Calculated properties

CaYSeS (P4mm, no. 99) by optB88-vdW → near-Fermi-level density of states (DOS, window half-width ≈ 0.2 eV) 0.290 states/eV per atom
TaCr2Mo8 (C2/m) by r2SCAN → mean atomic volume 15.1 Å³ per atom
CHI3 (P6_3, no. 173), at p = 8 GPa by CHGNet 0.3.0+D3(BJ) (machine-learned potential) → mean atomic volume 22.6 Å³ per atom
VAu2 (C2/m, no. 12) by PET-OMat-S (machine-learned potential) → formation enthalpy -0.01 eV atom⁻¹
In3GaTe3Se (Cm, no. 8), uniaxial strain ∥ [010]: +0.75% by r2SCAN → length of lattice vector a 14.22 Å, b-axis lattice constant 4.338 Å, lattice constant c 7.401 Å, D_calc 6.482 g/cm^3, average distance from each atom to its closest neighbor 2.950 Å, minimum distance from Se to its nearest neighbors 2.899 Å
CoPdS3 (R3c, no. 161) by PET-OMAD-S (machine-learned potential) → isotropic shear modulus μ (Hill approximation) 49.52 GPa, Hill Young's modulus EH 132.3 GPa, elastic stiffness coefficient c11 213.0 GPa, elastic stiffness coefficient c12 110.7 GPa, elastic stiffness coefficient c13 106.7 GPa, elastic stiffness coefficient c33 154.5 GPa
Mo2W2S7Te (P3m1), +1.6% uniaxial strain along [11-20] by r2SCAN+D3(BJ) (remark: doubtful: the gap is so narrow that the bands may be inverted) → direction-averaged hole mass mh (harmonic mean) 1.063 m0
Ni3PdPt4Sn4 (Cm, no. 8) by SOGGA (remark: doubtful: it includes the strain energy of another functional's geometry) → formation enthalpy -0.33 eV atom⁻¹
AuPd4In (Cmmm, no. 65) by PBEsol → compression modulus 178 GPa
AlB4N3P2 (Fmm2, no. 42) by rev-vdW-DF2 → CBM effective mass 0.45 m0
Sc3PtNi2 (P4/mmm, no. 123) by optB88-vdW+SOC → near-Fermi-level density of states (DOS, window half-width ≈ 0.2 eV) 0.630 states/eV per atom
Sn2Si4GeC (Pm, no. 6), at p = 4.5 GPa by r2SCAN → mean atomic volume 19.9 Å³ per atom
SrNiSeO6 (P312) by DD-RSH-CAM → calculated VBM–CBM gap 4.23 eV
Ni4Ru3Al (Pmmm) by PBEsol → mean atomic volume 11.9 Å³ per atom
Mo4Ag (I4/m, no. 87) by EAM (force field) → compression modulus 191 GPa
MgCd2Te3 (Cc, no. 9) by mBJ → calculated VBM–CBM gap 2.24 eV
Pd2AuMg (P4_2/mmc, no. 131), uniaxial strain ∥ [110]: +0.5% by r2SCAN → length of lattice vector a 6.499 Å, lattice constant c 6.046 Å, D_calc 11.29 g/cm^3, average distance from each atom to its closest neighbor 2.719 Å, minimum distance from Pd to its nearest neighbors 2.687 Å, longest Pd–neighbour distance in the first coordination sphere 3.352 Å
VSn2S4Se2 (C2/m, no. 12) by HSE06 (remark: doubtful: it includes the strain energy of another functional's geometry) → formation enthalpy -0.50 eV atom⁻¹
Au4Ag3CdIn (P-1), P-1 order with 100% unlike pairs by HSE06 → near-Fermi-level density of states (DOS, window half-width ≈ 0.4 eV) 0.236 states/eV per atom
carbon dioxide (CO2) (P4_2/mnm, no. 136), at p = 2 GPa by DD-RSH-CAM → calculated smallest valence-to-conduction band gap at the same k-point 12.70 eV
Ru2FeAl (Fm-3m, no. 225) by PBEsol (remark: not the ground state; without LO-TO splitting) → highest Γ-point phonon frequency 348 cm-1
C6FI2N3O6 (C2) by B1WC → calculated VBM–CBM gap 3.16 eV
SiGe (P3m1, no. 156) by GW (G0W0 from r2SCAN) → calculated smallest valence-to-conduction band gap at the same k-point 1.475 eV
RbBrF (I4/mmm), on the lattice of RbClF by TPSS → calculated VBM–CBM gap 2.81 eV
Na2MgGeS4 (I-42m, no. 121) by B1WC → mean atomic volume 20.0 Å³ per atom
AgMg5 (I4/mcm, no. 140) by PBEsol → formation enthalpy -0.02 eV atom⁻¹
LiMgPtPb (F-43m, no. 216) by LDA (remark: doubtful: it includes the strain energy of another functional's geometry) → formation enthalpy -0.51 eV atom⁻¹
Sc5HfAu4 (P4/mmm, no. 123) by PBEsol → compression modulus 105 GPa
InSnAs (I4mm, no. 107) by SCAN+rVV10 → mean atomic volume 24.1 Å³ per atom
MnNi5Ga4 (P4/mmm, no. 123), at p = 5 GPa by SOGGA → near-Fermi-level density of states (DOS, window half-width ≈ 0.2 eV) 0.513 states/eV per atom, near-EF spin polarization -8.24 %, maximum spin magnetic moment on a single atom 3.323 μ_B
GaAs5Se6Te3 (P3m1) by evGW0@r2SCAN → calculated VBM–CBM gap 0.42 eV
Mo3Hg (Pm-3n, no. 223) by MS-B86bl → calculated VBM–CBM gap 0.00 eV